[RPBE//rev-vdW-DF2] Rh(CH2CHCH2)3 adsorbed on the Rh(111) surface precovered with 5.1 × 10^14 H atoms/cm², in-plane cell area 1.57 nm² (remark: the same calculation in rev-vdW-DF2 missed its lab check on clean surfaces): surface binding energy of the adsorbate, Eb (negative if bound) = 0.54 eV
[rev-vdW-DF2//r2SCAN+rVV10] BF3 on β-Ga2O3(010) with a fluorinated surface of 2.9 terminal and 8.7 bridging F per nm², molecularly adsorbed at 0.73 per nm² (remark: not checked against measurements; the surface is metastable, as it has a lower form): adsorption energy, negative when adsorption is favourable = -0.86 eV
[rev-vdW-DF2] Ru(chd)(CO)3 adsorbed on Al-terminated RuAl(100) precovered with 16.1 H per nm², 1.61 nm² cell, chd: 1,3-cyclohexadiene (remark: this method missed its lab check on clean surfaces): surface binding energy of the adsorbate, Eb (negative if bound) = -2.08 eV, adsorption energy penalty vs. the clean surface (positive = weaker binding) = -0.84 eV
[RPBE//rev-vdW-DF2] SiH4 adsorbed on Si-terminated Mo3Si(110) precovered with 3.7 N(CH3)2 per nm², 1.35 nm² cell (remark: the same calculation in rev-vdW-DF2 missed its lab check on clean surfaces; the search may have missed a lower arrangement of the layer): surface binding energy of the adsorbate, Eb (negative if bound) = -0.35 eV, adsorption energy penalty vs. the clean surface (positive = weaker binding) = 0.49 eV
[r2SCAN+rVV10] W(CO)6 adsorbed on bare rutile TiO2(110), coverage 0.87 per nm², intact (remark: not checked against measurements; depends on the slab's thickness): adsorption energy, negative when adsorption is favourable = -0.91 eV
[RPBE//rev-vdW-DF2] SiH2I2 adsorbed on Si-terminated CoSi2(111) precovered with 2.7 Me-amd per nm², 1.49 nm² cell, Me-amd: N,N'-dimethylacetamidinate (remark: the same calculation in rev-vdW-DF2 missed its lab check on clean surfaces; the layer has a lower arrangement that the search missed): surface binding energy of the adsorbate, Eb (negative if bound) = 0.40 eV
[r2SCAN+rVV10//rev-vdW-DF2] TaF5 adsorbed on Si-terminated TaSi2(10-12) precovered with 3.9 N(CH3)2 per nm², 1.53 nm² cell (remark: the same calculation in rev-vdW-DF2 missed its lab check on clean surfaces): surface binding energy of the adsorbate, Eb (negative if bound) = -0.43 eV
[rev-vdW-DF2] Ru(CO)4 adsorbed on Ru/Si-terminated CsCl-type RuSi(110) precovered with 5.1 Cl per nm², 0.97 nm² cell (remark: this method missed its lab check on clean surfaces; the layer rearranges into a higher form than its reference, and a lower one may exist): surface binding energy of the adsorbate, Eb (negative if bound) = -3.10 eV
[rev-vdW-DF2] CH3C(CH2)OH on the (100) surface of iridium (remark: this method missed its lab check): surface binding energy of the adsorbate, Eb (negative if bound) = -1.83 eV, formation energy relative to CH4(g), H2O(g) and H2(g) = 1.52 eV
[rev-vdW-DF2//r2SCAN+rVV10] ZrCl4 on C-type (bixbyite) Y2O3(111) after fluorination to 9.3 F per square nanometre, molecularly adsorbed at 0.52 per nm² (remark: not checked against measurements; one of several forms of this termination): adsorption energy, negative when adsorption is favourable = -2.21 eV
[r2SCAN+rVV10//rev-vdW-DF2] NH3 on Al/Ni-terminated NiAl(110) in the presence of preadsorbed NH (6.4 × 10¹⁴ cm⁻²), in-plane cell area 0.94 nm² (remark: the same calculation in rev-vdW-DF2 missed its lab check on clean surfaces; the surface itself rearranges): surface binding energy of the adsorbate, Eb (negative if bound) = -0.60 eV, adsorption energy penalty vs. the clean surface (positive = weaker binding) = 0.38 eV
[rev-vdW-DF2//r2SCAN+rVV10] HBr adsorbed on GaN(0001), Cl-terminated at θ = 3/4 with respect to top Ga, molecularly adsorbed at 0.95 per nm² (remark: not checked against measurements; the slab has an unscreened polarization field): adsorption energy, negative when adsorption is favourable = -0.18 eV
[r2SCAN+rVV10//rev-vdW-DF2] AlCl3 adsorbed on Al-terminated γ-TiAl(110) precovered with 3.7 CH3CH(CH3)O per nm², in-plane cell area 1.37 nm² (remark: the same calculation in rev-vdW-DF2 missed its lab check on clean surfaces; the layer rearranges into a higher form than its reference, and a lower one may exist; an adsorbed state may be short-lived; the search may have missed a lower arrangement of the layer; the slab's lower magnetic state isn't used): surface binding energy of the adsorbate, Eb (negative if bound) = -1.89 eV, adsorption energy penalty vs. the clean surface (positive = weaker binding) = 0.23 eV
[r2SCAN+rVV10] Ru(EtCp)2 adsorbed on a free monolayer of WS2, molecularly adsorbed at 0.72 per nm² (remark: not checked against measurements): adsorption energy, negative when adsorption is favourable = -0.67 eV
[r2SCAN+rVV10//rev-vdW-DF2] atomic I adsorbed on Si-terminated NbSi2(10-12) precovered with 3.9 N(CH3)2 per nm², 1.53 nm² cell (remark: the same calculation in rev-vdW-DF2 missed its lab check on clean surfaces): surface binding energy of the adsorbate, Eb (negative if bound) = -2.56 eV, adsorption energy penalty vs. the clean surface (positive = weaker binding) = 0.33 eV
[RPBE-D3//r2SCAN+rVV10] SiH3(NMe2) adsorbed on β-Si3N4(0001) with 6.0 Si-H and 6.0 NH per nm², coverage 0.67 per nm², intact (remark: not checked against measurements): adsorption energy, negative when adsorption is favourable = -0.52 eV
[ωB97M-V//r2SCAN+rVV10] Zr(NEtMe)4 adsorbed on Si0.5Ge0.5(100), with OH on each dimer's Si and H on its Ge, on alternate sides of the row, molecularly adsorbed at 0.41 per nm² (remark: not checked against measurements; one random arrangement of the alloy; at best metastable, as a reacted form is lower in r2SCAN+rVV10): adsorption energy, negative when adsorption is favourable = -1.07 eV
[optB88-vdW//rev-vdW-DF2] ScCp3 adsorbed on Sc/Si-terminated ScSi(010) (axes c < a < b) (remark: the same calculation in rev-vdW-DF2 missed its lab check; an adsorbate's ring lies on the surface, and has nearly left its metal): surface binding energy of the adsorbate, Eb (negative if bound) = -2.09 eV
[RPBE//rev-vdW-DF2] HCHO adsorbed on a (0001) ruthenium surface already carrying 2.5 acetylacetonate groups per square nanometer, 1.59 nm² cell, acac: acetylacetonate (remark: the same calculation in rev-vdW-DF2 missed its lab check on clean surfaces): surface binding energy of the adsorbate, Eb (negative if bound) = -0.18 eV
[rev-vdW-DF2//r2SCAN+rVV10] clean GaAs(110) with adsorbed N2O, molecularly adsorbed at 0.74 per nm² (remark: the same calculation in r2SCAN+rVV10 missed its lab check; at best metastable, as a reacted form is lower in r2SCAN+rVV10): adsorption energy, negative when adsorption is favourable = -0.22 eV
[vdW-DF2] HBr on clean Re(0001), molecularly adsorbed at 0.95 per nm² (remark: the same calculation in r2SCAN+rVV10 missed its lab check; at best metastable, as a reacted form is lower in r2SCAN+rVV10): adsorption energy, negative when adsorption is favourable = -0.23 eV
[rev-vdW-DF2] atomic Cl adsorbed on Si-terminated NiSi2(111) precovered with 15.6 Si per nm², 1.15 nm² cell (remark: this method missed its lab check on clean surfaces): surface binding energy of the adsorbate, Eb (negative if bound) = -3.43 eV, adsorption energy penalty vs. the clean surface (positive = weaker binding) = 0.14 eV
[rev-vdW-DF2] Cu(acac)2 adsorbed on Al-terminated θ-CuAl2(001) precovered with 1.6 CH3CH(CH2)CH3 per nm², 1.83 nm² cell, acac: acetylacetonate (remark: this method missed its lab check on clean surfaces; the surface itself rearranges; a bond is so stretched that an adsorbate may be little more than its pieces; the layer rearranges into a lower form than its reference; an adsorbed state may be short-lived; it may split as it lands): surface binding energy of the adsorbate, Eb (negative if bound) = -4.93 eV
[optB88-vdW//rev-vdW-DF2] adsorbed CH4 on the Si-terminated (111) surface of C54-phase TiSi2 at a CH3 precoverage of 10.3 nm⁻², in-plane cell area 1.36 nm² (remark: the same calculation in rev-vdW-DF2 missed its lab check on clean surfaces; the surface itself rearranges; the layer rearranges into a lower form than its reference; the layer has a lower arrangement that the search missed; may include a further rebuilding of the surface): surface binding energy of the adsorbate, Eb (negative if bound) = -0.20 eV, adsorption energy penalty vs. the clean surface (positive = weaker binding) = -0.03 eV